First-principles data

| formula | space group | system | method | result | experiment |
|---|---|---|---|---|---|
| CsCl-type CsF | Pm-3m | - | DFT (r2SCAN) | D_calc 5.25 g cm⁻³; formation energy ΔEcp relative to the most competing phases 72 meV/atom; cohesive energy Ec 3.55 eV per atom | CsF (Fm-3m): density 4.64 g/cm³ (single crystal), cohesive energy 3.567 eV per atom |
| BaAlF5 | P212121 | - | DFT (r2SCAN) | D_calc 4.59 g cm⁻³; formation energy ΔEcp relative to the most competing phases -6 meV/atom; cohesive energy Ec 5.49 eV per atom | density 4.53 g/cm³ (α, orthorhombic, powder) |
| rhombohedral hafnium zinc nitride Hf4ZnN2 | No. 166 | - | r²SCAN+rVV10 | D_calc 12.52 g cm⁻³; formation energy ΔEcp relative to the most competing phases 65 meV/atom; cohesive energy Ec 6.67 eV per atom; electronic density of states at the Fermi level N(EF) 0.45 per eV per atom | - |
| tetragonal Ni4Al intermetallic | No. 123 | - | DFT (r2SCAN) | D_calc 7.99 g cm⁻³; formation energy ΔEcp relative to the most competing phases 8 meV/atom; cohesive energy Ec 4.77 eV per atom; electronic density of states at the Fermi level N(EF) 0.70 per eV per atom | - |
| tetragonal Li2HgGeSe4 | No. 121 | - | r²SCAN+rVV10 | D_calc 5.18 g cm⁻³; formation energy ΔEcp relative to the most competing phases -2 meV/atom; cohesive energy Ec 3.10 eV per atom | Li2HgGeSe4 (orthorhombic, Pmn21): density 5.119 g/cm³ (calculated from X-ray cell) |
| face-centered cubic rhenium | - | - | DFT (r2SCAN) | D_calc 20.96 g cm⁻³; cohesive energy Ec 7.48 eV per atom; electronic density of states at the Fermi level N(EF) 0.769 per eV per atom | Re (P63/mmc): cohesive energy 774 kJ/mol (sublimation enthalpy at 298 K); Re (hex, P63/mmc): density 21 g/cm³ |
| L10 PdAg | - | - | DFT (r2SCAN) | D_calc 11.12 g cm⁻³; formation energy ΔEcp relative to the most competing phases 16 meV/atom; cohesive energy Ec 3.55 eV per atom; electronic density of states at the Fermi level N(EF) 0.37 per eV per atom | - |
| orthorhombic SmPdAl intermetallic | No. 62 | - | DFT (r2SCAN) | D_calc 7.65 g cm⁻³; formation energy ΔEcp relative to the most competing phases -46 meV/atom; electronic density of states at the Fermi level N(EF) 0.47 per eV per atom | - |
| rhombohedral erbium bismuth telluride ErBiTe3 | No. 160 | - | r²SCAN+rVV10 | D_calc 7.37 g cm⁻³; formation energy ΔEcp relative to the most competing phases 25 meV/atom | - |
| HfTa4C5 | I4/m | - | DFT (r2SCAN) | D_calc 14.10 g cm⁻³; formation energy ΔEcp relative to the most competing phases 3 meV/atom; cohesive energy Ec 8.41 eV per atom; electronic density of states at the Fermi level N(EF) 0.28 per eV per atom | - |
| CsGdZnTe3 | Cmcm | - | DFT (r2SCAN) | D_calc 5.46 g cm⁻³; formation energy ΔEcp relative to the most competing phases -21 meV/atom; cohesive energy Ec 3.47 eV per atom | density 5.679 g/cm³ (orthorhombic, 153 K, calculated from X-ray cell) |
| ScCdSn | Cmmm | - | r²SCAN+rVV10 | D_calc 7.02 g cm⁻³; formation energy ΔEcp relative to the most competing phases 28 meV/atom; cohesive energy Ec 3.48 eV per atom; electronic density of states at the Fermi level N(EF) 0.42 per eV per atom | - |
| orthorhombic ZrTiIr intermetallic | No. 62 | - | DFT (r2SCAN) | D_calc 9.98 g cm⁻³; formation energy ΔEcp relative to the most competing phases 24 meV/atom; cohesive energy Ec 6.65 eV per atom; electronic density of states at the Fermi level N(EF) 0.75 per eV per atom | - |
| La9Co2In3 | P-3m1 | - | DFT (r2SCAN) | D_calc 6.50 g cm⁻³; formation energy ΔEcp relative to the most competing phases 29 meV/atom; cohesive energy Ec 4.05 eV per atom; electronic density of states at the Fermi level N(EF) 0.84 per eV per atom | - |
| cubic aluminum chromium selenide AlCr4Se8 | No. 216 | - | DFT (r2SCAN) | D_calc 5.10 g cm⁻³; formation energy ΔEcp relative to the most competing phases 11 meV/atom; cohesive energy Ec 3.74 eV per atom; electronic density of states at the Fermi level N(EF) 0.68 per eV per atom | - |
| rhombohedral palladium sulfide Pd3S2 | No. 155 | - | DFT (r2SCAN) | D_calc 7.41 g cm⁻³; formation energy ΔEcp relative to the most competing phases 116 meV/atom; cohesive energy Ec 3.90 eV per atom; electronic density of states at the Fermi level N(EF) 0.36 per eV per atom | - |
| trigonal Bi4As2Te3 | No. 164 | - | rev-vdW-DF2 | D_calc 8.07 g cm⁻³ | - |
| orthorhombic zirconium iron silicide ZrFeSi | No. 62 | - | r²SCAN+rVV10 | D_calc 6.34 g cm⁻³; formation energy ΔEcp relative to the most competing phases -35 meV/atom; cohesive energy Ec 5.96 eV per atom; electronic density of states at the Fermi level N(EF) 0.24 per eV per atom | - |
| rhombohedral strontium platinum oxide Sr4PtO6 | No. 167 | - | DFT (r2SCAN) | D_calc 6.52 g cm⁻³; formation energy ΔEcp relative to the most competing phases -83 meV/atom; cohesive energy Ec 5.21 eV per atom | - |
| monoclinic yttrium zinc hafnium oxide YZn16Hf7O32 | No. 12 | - | r²SCANh | D_calc 6.69 g cm⁻³; formation energy ΔEcp relative to the most competing phases 101 meV/atom | - |
| tetragonal Cu2BeGeSe4 | No. 82 | - | r²SCAN+rVV10 | D_calc 5.45 g cm⁻³; formation energy ΔEcp relative to the most competing phases 7 meV/atom; cohesive energy Ec 3.83 eV per atom | - |
| triclinic barium niobium oxide Ba2Nb2O7 | No. 2 | spin-paired calculation | DFT (r2SCAN) | D_calc 4.47 g cm⁻³; cohesive energy Ec 6.43 eV per atom | - |
| Ag2MgGeO4 | Pc | - | DFT (r2SCAN) | D_calc 5.67 g cm⁻³; formation energy ΔEcp relative to the most competing phases 39 meV/atom; cohesive energy Ec 4.32 eV per atom | - |
| hexagonal LaMg6Zn4 intermetallic | No. 187 | - | DFT (r2SCAN) | D_calc 4.04 g cm⁻³; formation energy ΔEcp relative to the most competing phases 12 meV/atom; cohesive energy Ec 2.01 eV per atom; electronic density of states at the Fermi level N(EF) 0.26 per eV per atom | - |